First-principles data

Q: What does HISS give for O_i in the interfacial region of SiO2 on Si(111) (on the a-SiO2 side, 5.6 Å from interface 2, bonds to Si: 2 at charge 0, 2 at charge -2) (remark: one site in one model; a metastable level in HSE06; the defect moves or rebonds away from this site; the same calculation in HSE06 missed its lab check)?
A: The energy of the 0/-1 charge transition level above the valence-band maximum of silicon is 0.41 eV.

Task: estimate the r²SCAN result for O_i in the interfacial region of HfO2 on Si(001) (0.6 Å into the Si from interface 1, the upper (001) face of Si against HfO2, bonded to 2 Si at charge 0, bonded to 1 Hf + 1 Si at charge -2) (remark: one site in one model; one charge is only metastable; not converged with the cell's size; its depth differs with its charge; the same calculation in HSE06 missed its lab check).
Answer: energy of the 0/-2 charge transition level above the valence-band maximum of silicon 1.88 eV

Task: estimate the TASK result for a Si vacancy near the interface in a HfO2/SiO2/Si(110) stack (on the Si side, 2.8 Å from interface 1 (SiO2 on the top (110) face of Si), site with 4 Si nearest neighbors) (remark: one site in one model; one charge is only metastable; the same calculation in HSE06 missed its lab check).
Answer: energy of the 0/-1 charge transition level above the valence-band maximum of silicon 1.36 eV and energy of the 0/-2 charge transition level above the valence-band maximum of silicon 1.13 eV

Task: estimate the HSE06 result for W substituting for Si near the interface between Si4O5N2 and Si(001) (z = 1.4 Å into a-Si4O5N2 (z = 0 at interface 2), bonding neighbors: 1 N, 3 O) (remark: one site in one model; one charge is only metastable; includes a wider rearrangement of the stack; this method missed its lab check).
Answer: energy of the +2/+1 charge transition level above the valence-band maximum of silicon -0.65 eV, energy from the +2/+1 defect level up to the conduction band minimum of silicon 1.78 eV, thermodynamic transition level ε(+2/+1) relative to the valence band maximum of amorphous Si4O5N2 1.60 eV and E_CBM(a-Si4O5N2) − ε(+2/+1) 4.40 eV

Task: estimate the r²SCAN result for an O vacancy with 2 N in place of 2 O beside it near the interface of Al2O3 on Si(001) (a-Al2O3 region, 0.2 Å from interface 1 (top face of Si(001) facing Al2O3)) (remark: one site in one model; includes a wider rearrangement of the stack; its rebonding leaves an atom further out short of a bond; the same calculation in HSE06 missed its lab check).
Answer: energy of the +1/-2 charge transition level above the valence-band maximum of silicon 0.07 eV

Task: estimate the r²SCAN result for a missing nitrogen atom with 2 added hydrogen atoms near the Si(001)/Si3N4 interface (z = 2.1 Å into amorphous Si3N4, with z = 0 at interface 1) (remark: one site in one model; one charge is only metastable; includes a wider rearrangement of the stack; the defect moves or rebonds away from this site; the same calculation in HSE06 missed its lab check).
Answer: energy of the +3/-1 charge transition level above the valence-band maximum of silicon -0.17 eV and energy of the 0/-1 charge transition level above the valence-band maximum of silicon -0.85 eV